DFT results

* orthorhombic Hg2ZnCdSTe3 in No. 38: PET-OMat-S (machine-learned potential) S-wave velocity of the polycrystalline material 1.523 km s⁻¹, ΘD (elastic) 159.8 K
* YHSe2 in P21/m: GLLB-SC hole conductivity effective mass (directional harmonic mean) 0.634 m₀
* orthorhombic Ir2LaBaGe6 in No. 38: DFT-HSE06 calculated Eg 0.00 eV
* LiIrBi2O6 in R3, -3.6% biaxial strain in the (11-20) plane: DFT-PBEsol electronic density of states near the Fermi level (within about 0.2 eV) 0.491 states/eV per atom, energy relative to the unstrained structure 12.42 meV/atom, mean in-plane stress (negative in compression) -4.613 GPa